Calculated properties

unsupported 6-cation-layer (111) slab cleaved from ferroelectric o-HfO₂ (Pca21), polar axis c, with 1 × (OH⁻ added on the positive face and H⁺ added on the negative face), doped with 2 Al for Hf and 1 O vacancy per 45 Å² cell, dopants in the middle layers | PBEsol on r²SCAN+rVV10 geometries (remark: not checked against measurements; the doped film is only metastable; sensitive to the arrangement of H; its sign can depend on which middle layer the dopants took) | ΔE_vac(doped) − ΔE_vac(undoped) with ΔE_vac taken as positive minus negative polar face 0.14 eV
slab model of the monoclinic Hf₀.₅Zr₀.₅O₂ (001) surface (P21/c, free-standing, 6 cation layers), Hf and Zr in alternate planes, 2×1 cell, bare, doped with 2 Y for Hf and 1 O vacancy per 53 Å² cell, dopants in the middle layers | r²SCAN+rVV10 (remark: not checked against measurements; its sign can depend on which middle layer the dopants took) | doping-induced shift in the vacuum-level offset (high-E_vac side minus low-E_vac side, as assigned before doping) 0.14 eV